Formula; System; Theory; Remark; Result
beryllium–technetium neutral-atom pair in isolation; screened-to-unscreened ratio of the internuclear potential, for the lowest state found; scalar-relativistic r²SCAN; not checked against measurements; "screening function (0.35 Å apart) 0.145; screening function (0.4 Å apart) 0.117; screening function (0.45 Å apart) 0.0946; screening function (0.5 Å apart) 0.0775; screening function (0.6 Å apart) 0.0536"
argon–indium neutral-atom pair in isolation; screened-to-unscreened ratio of the internuclear potential, for the lowest state found; scalar-relativistic r²SCAN; not checked against measurements; screening function (3.25 Å apart) 2.52e-06
magnesium–rhenium neutral-atom pair in isolation; screened-to-unscreened ratio of the internuclear potential, for the lowest state found; scalar-relativistic r²SCAN; "not checked against measurements; lacks spin-orbit coupling, which matters here"; "screening function (1.5 Å apart) 0.00165; screening function (1.6 Å apart) 0.00120; screening function (1.8 Å apart) 0.000618; screening function (2 Å apart) 0.000311; screening function (2.2 Å apart) 9.62e-05; screening function (2.4 Å apart) -1.81e-05"
oxygen–neon neutral-atom pair in isolation; screened-to-unscreened ratio of the internuclear potential, for the lowest state found; scalar-relativistic r²SCAN; not checked against measurements; "screening function (0.3 Å apart) 0.225; screening function (0.35 Å apart) 0.182; screening function (0.4 Å apart) 0.147; screening function (0.45 Å apart) 0.118; screening function (0.5 Å apart) 0.0948; screening function (0.6 Å apart) 0.0615"
manganese–niobium neutral-atom pair in isolation; screened-to-unscreened ratio of the internuclear potential, for the lowest state found; scalar-relativistic r²SCAN; not checked against measurements; "screening function (1.2 Å apart) 0.00237; screening function (1.3 Å apart) 0.00131; screening function (1.4 Å apart) 0.000622; screening function (1.5 Å apart) 0.000204; screening function (1.6 Å apart) -2.79e-05; screening function (1.8 Å apart) -0.000223"
an isolated pair of neutral Hf and Pb atoms; lowest electronic state found, the interaction energy over the bare nuclei's repulsion; scalar-relativistic r²SCAN; "not checked against measurements; lacks spin-orbit coupling, which matters here"; "screening function (1.2 Å apart) 0.00200; screening function (1.3 Å apart) 0.00144; screening function (1.4 Å apart) 0.00103; screening function (1.5 Å apart) 0.000736; screening function (1.6 Å apart) 0.000518; screening function (1.8 Å apart) 0.000238"
an isolated pair of neutral Se and Ta atoms; lowest electronic state found, the interaction energy over the bare nuclei's repulsion; scalar-relativistic r²SCAN; not checked against measurements; "screening function (0.35 Å apart) 0.0835; screening function (0.4 Å apart) 0.0648; screening function (0.45 Å apart) 0.0513; screening function (0.5 Å apart) 0.0410; screening function (0.6 Å apart) 0.0258; screening function (0.7 Å apart) 0.0166"
barium–iridium neutral-atom pair in isolation; screened-to-unscreened ratio of the internuclear potential, for the lowest state found; scalar-relativistic r²SCAN; not checked against measurements; "screening function (0.9 Å apart) 0.00769; screening function (1 Å apart) 0.00531; screening function (1.1 Å apart) 0.00363"
argon–chromium neutral-atom pair in isolation; screened-to-unscreened ratio of the internuclear potential, for the lowest state found; scalar-relativistic r²SCAN; not checked against measurements; "screening function (0.2 Å apart) 0.267; screening function (0.25 Å apart) 0.211; screening function (0.3 Å apart) 0.166; screening function (0.35 Å apart) 0.132; screening function (0.4 Å apart) 0.106; screening function (0.45 Å apart) 0.0857"
tin–hafnium neutral-atom pair in isolation; screened-to-unscreened ratio of the internuclear potential, for the lowest state found; scalar-relativistic r²SCAN; not checked against measurements; "screening function (0.4 Å apart) 0.0617; screening function (0.45 Å apart) 0.0477; screening function (0.5 Å apart) 0.0375; screening function (0.6 Å apart) 0.0244; screening function (0.7 Å apart) 0.0163; screening function (0.8 Å apart) 0.0109"
an isolated pair of neutral Ti and V atoms; lowest electronic state found, the interaction energy over the bare nuclei's repulsion; scalar-relativistic r²SCAN; "not checked against measurements; r2SCAN's free Ti atom has a configuration that isn't the lowest in CCSD(T); r2SCAN's free V atom has a configuration that isn't the lowest in CCSD(T)"; "screening function (0.8 Å apart) 0.0178; screening function (0.9 Å apart) 0.0120; screening function (1 Å apart) 0.00785; screening function (1.1 Å apart) 0.00502; screening function (1.2 Å apart) 0.00303; screening function (1.3 Å apart) 0.00165"
an isolated pair of neutral Ca and W atoms; lowest electronic state found, the interaction energy over the bare nuclei's repulsion; scalar-relativistic r²SCAN; "not checked against measurements; lacks spin-orbit coupling, which matters here"; "screening function (1 Å apart) 0.00656; screening function (1.1 Å apart) 0.00460; screening function (1.2 Å apart) 0.00325; screening function (1.3 Å apart) 0.00228; screening function (1.4 Å apart) 0.00156; screening function (1.5 Å apart) 0.00104"
magnesium–bromine neutral-atom pair in isolation; screened-to-unscreened ratio of the internuclear potential, for the lowest state found; scalar-relativistic r²SCAN; "not checked against measurements; the basis may hold a barely bound electron too tightly"; screening function (0.6 Å apart) 0.0503
barium–osmium neutral-atom pair in isolation; screened-to-unscreened ratio of the internuclear potential, for the lowest state found; scalar-relativistic r²SCAN; not checked against measurements; "screening function (0.4 Å apart) 0.0579; screening function (0.45 Å apart) 0.0453; screening function (0.5 Å apart) 0.0363; screening function (0.6 Å apart) 0.0241; screening function (0.7 Å apart) 0.0161; screening function (0.8 Å apart) 0.0110"
an isolated pair of neutral Rb and Mo atoms; lowest electronic state found, the interaction energy over the bare nuclei's repulsion; scalar-relativistic r²SCAN; not checked against measurements; "screening function (2.4 Å apart) 0.000115; screening function (2.6 Å apart) 4.85e-05; screening function (2.8 Å apart) 8.53e-07; screening function (3 Å apart) -3.32e-05"
lithium–scandium neutral-atom pair in isolation; screened-to-unscreened ratio of the internuclear potential, for the lowest state found; scalar-relativistic r²SCAN; not checked against measurements; "screening function (0.3 Å apart) 0.225; screening function (0.35 Å apart) 0.183; screening function (0.4 Å apart) 0.149; screening function (0.45 Å apart) 0.123; screening function (0.5 Å apart) 0.104; screening function (0.6 Å apart) 0.0768"